compound	space group	case	functional	remark	result
Pb4Hf3TiO12	Pm, monoclinic	Al substituting for Pb (site 2 of 3), x_Al = 12.5%	GAM	-	cell spin magnetic moment 1.002 μ_B; maximum local spin moment 0.785 μ_B
Hf3Si2	P4/mbm, tetragonal	Nb substituting for Si, substitution level 1/12	HSE06	-	density of electronic states g(E) within roughly 0.4 eV on either side of the Fermi level 0.461 states/eV per atom
Sr5RhAg2	P-1	-	vdW-DF3-opt2	-	density of electronic states g(E) within roughly 0.4 eV on either side of the Fermi level 0.627 states/eV per atom
Al6P3AsSb2	P3m1, trigonal	neutral Sb antisite on the As site, 48 atoms per supercell	HSE06	-	mean outward NN displacement Δr around the defect 0.126 Å; largest displacement of a host atom 0.138 Å
NbVO5	Pmn21	-	r²SCAN+rVV10	-	formation energy -2.68 eV atom⁻¹
V4CrMn3	P4/mmm	(110) surface, 6.0 Å film	PBEsol	doubtful	density of electronic states g(E) within roughly 0.2 eV on either side of the Fermi level 1.138 states/eV per atom; degree of spin polarisation around EF -17.51 %; maximum local spin moment 1.329 μ_B
(100)-oriented zircon-type gadolinium orthovanadate surface	-	7.2 Å slab	HSE06	-	net magnetization 1.17 μ_B/atom
CsTlF2	C2/m, monoclinic	-	r2SCAN	-	volume per atom 24.8 Å3/atom
SnGe4C	Cm, monoclinic	-	PBEsol	-	computed bandgap 0.00 eV
Co5InAl4	P4/mmm	(110) surface, 6.0 Å film	r2SCAN	-	surface energy 2.19 J/m2
BaCuMnSe3	Cmcm, orthorhombic	-	r2SCAN	-	unit-cell edge length a 4.051 Å; b 13.79 Å; c-axis lattice parameter 10.05 Å; D_calc 5.828 g/cm3; average nearest-neighbour interatomic distance 2.602 Å; minimum distance between any two atoms 2.410 Å
Al5InP2As3Sb	Pmm2	-	WC	doubtful: it includes the strain energy of another functional's geometry	ΔE_mix vs. Pmm2 In6P2As3Sb and Pmm2 Al6P2As3Sb 9.220 meV atom⁻¹
Cd6SnSi5P9As3	P1, triclinic	pair in the close arrangement	SOGGA11	doubtful: it includes the strain energy of another functional's geometry	pair interaction energy (negative = attractive) 0.030 eV
SrCa5Se6	C2/m	Cl substituting for Se (site 1 of 2), 1 in 18	PBEsol	doubtful	substitutional energy 0.26 eV
Zr2PdNiCu2Ga2	P-4m2, tetragonal	neutral Cu-site vacancy (8-fold site), 32 atoms per supercell	optB88-vdW	-	density of electronic states g(E) within roughly 0.4 eV on either side of the Fermi level 0.465 states/eV per atom
(100)-oriented SnSe3 surface	P21/m, monoclinic	16.8 Å slab	r2SCAN	-	surface energy 0.14 J/m2